Simulation summary

formula, space group, case, method, result, measured
cubic Ba₂AuBi intermetallic, Fm3̄m, -, r²SCAN, ΔEf -1.04 eV/atom, -
orthorhombic Be₂ZnSSe₂, Cmc2₁, -, r²SCAN, ΔEf -0.97 eV/atom, -
orthorhombic indium gallium arsenide InGa₃As₄, Amm2, -, HSE, calculated energy gap 0.85 eV, "In0.25Ga0.75As (alloy, F-43m): band gap 1.18 eV (film, strained on GaAs, optical measurement)"
tetragonal Al₅N₄Sb, I4̄m2, -, HSE, electronic DOS in a window of about ±0.2 eV centered on the Fermi energy 0.183 states/eV per atom, -
monoclinic zirconium cobalt silicide Zr₂CoSi₂, C2/m, -3% uniaxial strain along [100], r²SCAN, a 9.621 Å; cell length b 3.923 Å; c 9.413 Å; volumetric mass density 6.300 g cm⁻³; average nearest-neighbour interatomic distance 2.465 Å; shortest Si–neighbor distance in the first coordination shell 2.255 Å, -
orthorhombic BaLaCuS₂Te, Cmcm, -, PET-MAD-S 1.6 (machine-learned potential), ΔEf -1.85 eV/atom, -
tetragonal ScCuOS, P4/nmm, at 5 GPa, SevenNet-0+D3(BJ) (machine-learned potential), mean atomic volume 12.4 A^3/atom, -
hexagonal YSeF, P6₃mc, -, GGA-PBEsol, "lowest ω_opt(Γ) (< 0 if imaginary) 44.07 cm⁻¹; relative permittivity εr (electronic contribution, averaged over directions) 5.283; directionally averaged long-wavelength refractive index 2.299; Δn (ne − no) 0.078", -
rhombohedral hafnium gallium carbide Hf₂GaC, R3̄m, -, HISS, elastic Debye temperature θD 401.7 K, -
trigonal KFeO₆Cl, P312, -, PBEsol+U+SOC, total magnetic moment per atom 0.22 Bohr magnetons per atom, -
tetragonal potassium sodium aluminum silicide KNaAl₂Si₂, P4mm, -, HSE, calculated energy gap 0.00 eV, -
orthorhombic SrLaAuSTe₂, Cmcm, -, GGA-PBEsol, bulk modulus K 50 GPa, -